Simulation summary

S at a substitutional site neighboring interstitial Cl in silicon (Si) (charge 0, spin 1/2, about Cs symmetry, nucleus: Si with 3 Si at 2.30 to 2.31 Å, with the most spin) was studied in r2SCAN on HSE06 geometries (remark: the isotropic part lacks core polarization), where its isotropic ²⁹Si hyperfine parameter A_iso equals -127 MHz and its ²⁹Si dipolar hyperfine coupling T (A∥ = a_iso + 2T) equals -51.3 MHz.
An As-for-Si substitution neighboring a P-for-Si substitution in alpha-quartz silica (charge -1, spin 1/2, about C1 symmetry, nucleus: Si with 4 O at 1.59 to 1.63 Å, 3.11 Å from the atom with the most spin) was studied in PBEsol on HSE06 geometries (remark: this charge is never the stable one; the isotropic part lacks core polarization), where its isotropic ²⁹Si hyperfine parameter A_iso equals -16.1 MHz and its ²⁹Si dipolar hyperfine coupling T (A∥ = a_iso + 2T) equals -1.43 MHz.
A Zn-for-Si substitution in 4H-silicon carbide in P63mc (4H polytype, charge 0, spin 1, on the hexagonal site of Si, about Cs symmetry, nucleus: Si with 4 C at 1.87 to 1.90 Å, 1.87 Å from the atom with the most spin) was studied in HSE06 (remark: the isotropic part lacks core polarization), where its isotropic ²⁹Si hyperfine parameter A_iso equals 11.0 MHz and its ²⁹Si dipolar hyperfine coupling T (A∥ = a_iso + 2T) equals -0.79 MHz.
Interstitial Fe in beta-silicon nitride (charge -2, spin 1, about Cs symmetry, nucleus: Si with 4 N at 1.79 to 1.89 Å and 1 Fe at 2.29 Å, 2.29 Å from the atom with the most spin, mean of 2 alike) was studied in PBEsol on HSE06 geometries (remark: the isotropic part lacks core polarization), where its isotropic ²⁹Si hyperfine parameter A_iso equals 44.8 MHz and its ²⁹Si dipolar hyperfine coupling T (A∥ = a_iso + 2T) equals 1.04 MHz.
Ti on Si's site in Si2N2O in Cmc21 (charge -1, spin 1/2, about C1 symmetry, nucleus: Si with 1 O at 1.63 Å and 3 N at 1.67 to 1.74 Å, 3.23 Å from the atom with the most spin) was studied in PBEsol on HSE06 geometries (remark: the isotropic part lacks core polarization), where its isotropic ²⁹Si hyperfine parameter A_iso equals -47.2 MHz and its ²⁹Si dipolar hyperfine coupling T (A∥ = a_iso + 2T) equals -1.60 MHz.
Within PBEsol on HSE06 geometries, a vacancy of Ge next to a vacancy of Si in zinc-blende SiGe in F-43m (an ordered alloy, charge +1, spin 1/2, about Cs symmetry, nucleus: Si with 4 Ge at 2.40 to 2.41 Å, 3.92 Å from the atom with the most spin) (remark: the isotropic part lacks core polarization) is found to have an isotropic ²⁹Si hyperfine parameter A_iso of -20.2 MHz and a ²⁹Si dipolar hyperfine coupling T (A∥ = a_iso + 2T) of -3.74 MHz.